LuIrSi (space group Pnma) (r2SCAN structure, axes b < a < c) was studied in HSE06, where its ballistic conductance per area (across the (111) plane) equals 0.170 ×10¹⁵ S/m².
Within HSE06, Hf3Nb2Ga3 (space group P6_3/mcm) (r2SCAN structure) is found to have a ballistic conductance per area (across the (0001) plane) of 0.237 ×10¹⁵ S/m², a ballistic conductance per area (across the (10-10) plane) of 0.205 ×10¹⁵ S/m², a ballistic conductance per area (across the (11-20) plane) of 0.208 ×10¹⁵ S/m² and a ballistic conductance per area (across the (10-11) plane) of 0.249 ×10¹⁵ S/m².
Within r2SCAN + SOC, orthorhombic PdSi (remark: not checked against measurements) is found to have a ballistic conductance per area (across the (111) plane) of 0.545 ×10¹⁵ S/m² and a ballistic conductance per area (mean over all planes) of 0.540 ×10¹⁵ S/m².
ScOs2 (space group P63/mmc) (r2SCAN structure) was studied in r2SCAN, where its ballistic conductance per area (across the (0001) plane) equals 0.954 ×10¹⁵ S/m², its ballistic conductance per area (across the (10-10) plane) equals 0.474 ×10¹⁵ S/m², its ballistic conductance per area (across the (11-20) plane) equals 0.482 ×10¹⁵ S/m² and its ballistic conductance per area (across the (10-11) plane) equals 0.671 ×10¹⁵ S/m².
Within r2SCAN + SOC, beta-LiPb (space group Pm-3m) (remark: not checked against measurements; the lattice has imaginary phonons at 295 K in one or more functionals) is found to have a ballistic conductance per area (across the (001) plane) of 0.622 ×10¹⁵ S/m², a ballistic conductance per area (across the (110) plane) of 0.725 ×10¹⁵ S/m², a ballistic conductance per area (across the (111) plane) of 0.797 ×10¹⁵ S/m² and a ballistic conductance per area (mean over all planes) of 0.722 ×10¹⁵ S/m².
Be4B (space group P4/nmm) (r2SCAN structure) was studied in LAK, where its ballistic conductance per area (across the (001) plane) equals 0.295 ×10¹⁵ S/m², its ballistic conductance per area (across the (100) plane) equals 0.596 ×10¹⁵ S/m², its ballistic conductance per area (across the (110) plane) equals 0.598 ×10¹⁵ S/m², its ballistic conductance per area (across the (101) plane) equals 0.572 ×10¹⁵ S/m² and its ballistic conductance per area (across the (111) plane) equals 0.576 ×10¹⁵ S/m².
KCu4Se3 (space group P4/mmm) (r2SCAN structure) was studied in r2SCAN + SOC, where its ballistic conductance per area (across the (001) plane) equals 0.0996 ×10¹⁵ S/m², its ballistic conductance per area (across the (100) plane) equals 0.285 ×10¹⁵ S/m², its ballistic conductance per area (across the (110) plane) equals 0.267 ×10¹⁵ S/m², its ballistic conductance per area (across the (101) plane) equals 0.270 ×10¹⁵ S/m² and its ballistic conductance per area (across the (111) plane) equals 0.260 ×10¹⁵ S/m².
Within RPBE, orthorhombic PtSi (space group Pnma) (remark: not checked against measurements; the lattice has imaginary phonons at 295 K in one or more functionals) is found to have a ballistic conductance per area (across the (001) plane) of 0.391 ×10¹⁵ S/m², a ballistic conductance per area (across the (100) plane) of 0.438 ×10¹⁵ S/m², a ballistic conductance per area (across the (010) plane) of 0.427 ×10¹⁵ S/m², a ballistic conductance per area (across the (110) plane) of 0.436 ×10¹⁵ S/m², a ballistic conductance per area (across the (101) plane) of 0.440 ×10¹⁵ S/m² and a ballistic conductance per area (across the (011) plane) of 0.431 ×10¹⁵ S/m².
LaNiAsO (space group P4/nmm) (r2SCAN structure) was studied in PBEsol, where its ballistic conductance per area (across the (001) plane) equals 0.0416 ×10¹⁵ S/m², its ballistic conductance per area (across the (100) plane) equals 0.575 ×10¹⁵ S/m², its ballistic conductance per area (across the (110) plane) equals 0.547 ×10¹⁵ S/m², its ballistic conductance per area (across the (101) plane) equals 0.515 ×10¹⁵ S/m² and its ballistic conductance per area (across the (111) plane) equals 0.516 ×10¹⁵ S/m².
V2CAs MAX phase (r2SCAN structure) was studied in r2SCAN, where its ballistic conductance per area (across the (0001) plane) equals 0.776 ×10¹⁵ S/m², its ballistic conductance per area (across the (10-10) plane) equals 0.595 ×10¹⁵ S/m², its ballistic conductance per area (across the (11-20) plane) equals 0.594 ×10¹⁵ S/m² and its ballistic conductance per area (across the (10-11) plane) equals 0.603 ×10¹⁵ S/m².
ScCd3 (space group P6_3/mmc) (r2SCAN structure) was studied in HSE06, where its ballistic conductance per area (across the (0001) plane) equals 0.537 ×10¹⁵ S/m², its ballistic conductance per area (across the (10-10) plane) equals 0.481 ×10¹⁵ S/m², its ballistic conductance per area (across the (11-20) plane) equals 0.490 ×10¹⁵ S/m² and its ballistic conductance per area (across the (10-11) plane) equals 0.526 ×10¹⁵ S/m².
Rh5Ga2As (space group Pbam) (r2SCAN structure, axes c < a < b) was studied in HSE06, where its ballistic conductance per area (across the (111) plane) equals 0.425 ×10¹⁵ S/m².